We ran HISS on C on O's site next to F on O's site in α-quartz SiO2 [P3221] (net spin 0 μB at charge +3 and 1 μB at charge +2) (remark: one charge is never the lowest (negative U); the pair isn't bound at some charges; an unsure charge correction; such values missed their lab check) and found that its emission width at 0 K (electron capture at charge +3) is 0.79 eV.

We ran DD-PBE0 on r2SCAN geometries on an additional Co atom in phosphosilicate glass (PSG) containing one P atom for every eight Si atoms (q = -1, midgap Fermi level, mean over the most stable site in each supercell) (remark: not checked against measurements; the glass is a bond-switching model) and found that its solution energy (against a free Co atom) is 1.34 eV.

When the reaction O-AlMeCl* + O3 → O-AlCl(CH2-OOOH)* (oxidant's insertion; following O-H* + AlMe2Cl → O-AlMeCl* + CH4; the grafted Al is bonded to one O and two OH of the surface) on hydroxylated α-Al₂O₃ substrate, (0001) face, bridging OH site density 15.3 nm⁻² (cell cross-section 1.37 nm² parallel to the surface) is calculated with transition-state theory on HSE06-D3(BJ)//r2SCAN+rVV10 (remark: not checked against measurements; a barrierless path may exist; one determinant describes ozone poorly), the log10 of the rate of crossing the barrier in s⁻¹ (from the gas at 1 Torr, per free site, 100 °C) is 1.6, the log10 of the rate of crossing the barrier in s⁻¹ (from the gas at 1 Torr, per free site, 200 °C) is 1.6, the log10 of the rate of crossing the barrier in s⁻¹ (from the gas at 1 Torr, per free site, 300 °C) is 1.7 and the log10 of the rate of crossing the barrier in s⁻¹ (from the gas at 1 Torr, per free site, 400 °C) is 1.8.

We ran r²SCAN on an O atom (bonded to 3 In at 2.06 to 2.09 Å) (the lower in coupling of 2 such) in amorphous In-Ga oxide (In:Ga = 3:1) (defect-free, quenched sample 7) (remark: such values missed their lab check; a learned potential made the glass) and found that its quadrupole coupling C_Q of ¹⁷O is 3.63 MHz and its field-gradient asymmetry η is 0.60.

We ran HSE on substitutional indium complexed with substitutional carbon in diamond cubic silicon (charge 0, spin 1/2, about Cs symmetry, nucleus: Si with 3 Si at 2.33 to 2.35 Å and 1 In at 2.56 Å, 4.05 Å from the atom with the most spin) (remark: the cell is far too small for this state) and found that its net spin on the atom (in its Voronoi cell) is 0.008 electrons, its net s spin on the atom (in its PAW sphere) is -0.001 electrons, its net p spin on the atom (in its PAW sphere) is 0.003 electrons and its net d spin on the atom (in its PAW sphere) is 0.001 electrons.

When a surface O atom (bonded to 2 Hf, and to Zn of the adsorbate; 0.7 Å below the adsorbate-free surface's top heavy atom) beside the adsorbed product of the step O-ZnEt* + H2O → O-Zn(OH)* + C2H6 (earlier: ZnEt2 binds at O-H and loses Et as C2H6) on hydroxylated monoclinic HfO2(-111), with 2.3 terminal OH and 2.3 bridging OH per nm² (coverage 0.76 per nm²) is calculated with HSE06 ΔSCF on r2SCAN+rVV10 geometries (remark: its lab check passed, but had no case like this; the product may have lower forms), the core-level O 1s binding energy (from the vacuum level of the adsorbate-free surface, calibrated to one measured line) is 534.68 eV and the core-level O 1s binding-energy shift (relative to the substrate's own line) is -0.52 eV.

When the etch step *Ga + *NH + HF(g) + H2O(g) → *Ga-F + *NH-H + H2O(g) (HF splitting its H-F bond over Ga and NH, with H2O as the proton's relay) on GaN(10-10), with one F on each top Ga and one H on each top N (0.99 nm² cell) is calculated with r2SCAN+rVV10 (remark: the saddle covers only a later part of the step), the Ga-F distance at the transition state (a bond that the reaction forms) is 1.94 Å, the O-H distance at the transition state (a bond that the reaction forms) is 0.97 Å, the N-H distance at the transition state (a bond that the reaction forms) is 1.22 Å, the F-H distance at the transition state (a bond that the reaction breaks) is 2.36 Å, the O-H distance at the transition state (a bond that the reaction breaks) is 1.34 Å and the lower bound on the transition state's imaginary frequency is 560 cm-1.

When SiH₄* → SiH₃* + H* on Ru(0001) with 3.1 Me-amd per nm² (1.59 nm² cell, Me-amd: N,N'-dimethylacetamidinate) is calculated with harmonic transition-state theory on RPBE//rev-vdW-DF2 (remark: any barrier to entering the layer is left out), the log10 of the reaction probability per collision from the gas (300 °C, if the layer doesn't block it) is -0.8.